## Mg2MnSbO6 in P1, No. 1, 121Sb Mössbauer parameters
DFT-r2SCAN results
δ_IS (Sb, rel. to InSb): 7.72 mm/s
nuclear quadrupole coupling constant of antimony: 4.60 mm/s
Sb-site V_zz: -10.5 ×10²¹ V/m²
asymmetry parameter of the electric field gradient at Sb: 0.04

## C36H34CoN2O6 in P-1, No. 2
r2SCAN+rVV10 results
effective density of states at the valence band edge at 300 K: 4.7e+20 per cm³
ΔE to next VB (same spin): 0.23 eV
splitting between the highest spin-up and highest spin-down valence states: 0.51 eV

## CsTlCO3 in C2/m, No. 12
r2SCAN+SOC results
valence-band spin-splitting energy: 0.00 meV
valence-band spin-splitting coefficient α: 0.00 eV Å
spin-splitting energy ΔE (CB): 0.00 meV
linear spin-splitting coefficient of the conduction band: 0.00 eV Å

## Y2Zr in C2/m, No. 12
DFT-r2SCAN results
mean Y Bader volume: 24.1 Å3
mean Zr Bader volume: 40.5 Å3

## EuCd2Sb2 in P-3m1, 121Sb Mössbauer spectrum
r2SCAN+rVV10 results
δ_IS (Sb, rel. to InSb): 0.93 mm/s
nuclear quadrupole coupling constant of antimony: 0.86 mm/s
Sb-site V_zz: -1.96 ×10²¹ V/m²
asymmetry parameter of the electric field gradient at Sb: 0.00

## Mg8Pd2Sn3 in Cmmm
DFT-r2SCAN results
Mg–Pd nearest-neighbor distance: 2.71 Å
distance between nearest magnesium atoms: 2.80 Å
Mg–Sn nearest-neighbor distance: 2.92 Å

## NaYS2 in R-3m
DFT-r2SCAN results
shear elastic modulus: 33.3 GPa
E: 81.5 GPa
negative ratio of transverse to axial strain: 0.22
ρ_calc: 3.22 g/cm³
bulk modulus B: 47.8 GPa
A_U: 0.39

## C6H17BClN in P2_1, No. 4
r2SCAN+rVV10 results
C 2p orbital occupancy per atom: 3.1
mean energy of the filled carbon 2p states measured from the valence band edge: -4.06 eV
H 1s orbital occupancy per atom: 0.7
mean energy of the filled hydrogen 1s states measured from the valence band edge: -4.11 eV
B 2p orbital occupancy per atom: 2.1
mean energy of the filled boron 2p states measured from the valence band edge: -2.27 eV

## LiNb2Cl6 in C2/m
r2SCAN+rVV10 results
Li–Cl nearest-neighbor distance: 2.44 Å
Nb–Cl nearest-neighbor distance: 2.48 Å

## Mg4ZnIn5 in P4/mmm
DFT-r2SCAN results
ω_p: 8.11 eV
root mean square (RMS) electron velocity on the Fermi surface: 12.4 ×10⁵ m/s
interconnect figure of merit ρλ: 9.81 ×10⁻¹⁶ Ω m²
ω_p,min: 6.80 eV
maximum Drude plasma frequency: 8.69 eV
ρ × λ (best axis): 8.82 ×10⁻¹⁶ Ω m²

## YMg2Pt3 in P4/mmm
DFT-r2SCAN results
average Y Bader charge: 1.74 e
average Mg Bader charge: 1.62 e
average Pt Bader charge: -1.66 e

## CaPtIn6 in P4/mmm
DFT-r2SCAN results
distance between nearest indium atoms: 2.75 Å
Pt–In nearest-neighbor distance: 2.78 Å
Ca–In nearest-neighbor distance: 3.51 Å

## Ag2CuSbS4 in I-42m, No. 121
DFT-r2SCAN results
average Ag Bader charge: 0.44 e
average Cu Bader charge: 0.58 e
average Sb Bader charge: 1.54 e
average S Bader charge: -0.75 e

## LaHf2N3 in P-3m1, No. 164
DFT-r2SCAN results
absolute value of the nuclear quadrupole coupling constant of hafnium: 643 MHz
position of the highest-frequency peak in the hafnium NQR spectrum: 138 MHz

## MgPd3Au12 in P4/mmm, No. 123
DFT-r2SCAN results
⟨ε_2^inter⟩ (800–2500 nm): 20

## GdFe2AsN in Cmcm, No. 63
DFT-r2SCAN results
Gd 5d orbital occupancy per atom: 1.8
mean energy of the filled gadolinium 5d states measured from the Fermi level: -3.62 eV
Gd 4f orbital occupancy per atom: 7.1
mean energy of the filled gadolinium 4f states measured from the Fermi level: -5.59 eV
Fe 3d orbital occupancy per atom: 6.6
mean energy of the filled iron 3d states measured from the Fermi level: -3.25 eV

## C22H19CuN3O5S in P1, No. 1
r2SCAN+rVV10 results
electron DOS mass m_de: 14 m0
effective density of states in the conduction band at 300 K: 1.3e+21 per cm³
energy separation to the next conduction band of the same spin: 0.32 eV
energy offset to the CBM of the other spin channel: 0.31 eV
hole DOS effective mass: 12 m0
effective density of states at the valence band edge at 300 K: 1.1e+21 per cm³

## KPb2IO6 in P2_1/c, No. 14
DFT-r2SCAN results
electron DOS mass m_de: 2.8 m0
effective density of states in the conduction band at 300 K: 1.2e+20 per cm³
energy distance from the lowest conduction band to the next: 0.00 eV
effective hole mass: 5.1 m0
hole DOS effective mass: 9.9 m0
effective density of states at the valence band edge at 300 K: 7.8e+20 per cm³

## KNaMoS4 in P21/m
DFT-r2SCAN results
r2SCAN gap without SOC: 1.54 eV

## V3RuIr2 in P4/mmm, No. 123
DFT-r2SCAN results
⟨ε_2^inter⟩ (800–2500 nm): 38

## BaCoRuP2 in I-4m2, No. 119
DFT-r2SCAN results
⟨ε_2^inter⟩ (800–2500 nm): 16

## Fe3At8 in C2/m, No. 12
r2SCAN+rVV10 results
Fe 3d orbital occupancy per atom: 6.3
mean energy of the filled iron 3d states measured from the valence band edge: -3.62 eV
At 6p orbital occupancy per atom: 5.3
mean energy of the filled astatine 6p states measured from the valence band edge: -1.91 eV

## La2Ru3IrGe4 in P-4m2, No. 115
DFT-r2SCAN results
unscreened free-carrier plasma energy ħω_p: 3.68 eV
smallest principal Drude plasma energy ħω_p: 2.95 eV
energy of the lowest-lying plasmon: 14.61 eV
fraction of incident sunlight absorbed by an opaque specimen: 51 %
VLT (10 nm film): 27 %
hyperbolic bandwidth: 0.00 eV

## NdCo12B6 in R-3m, No. 166
DFT-r2SCAN results
density of electronic states at ε_F: 0.55 per eV per atom